{"formula": "MnAu5Zn4", "sg": "P4/mmm", "xc": "r²SCAN", "average QTAIM charge of Mn [e]": 1.00, "average QTAIM charge of Au [e]": -0.69, "average QTAIM charge of Zn [e]": 0.62}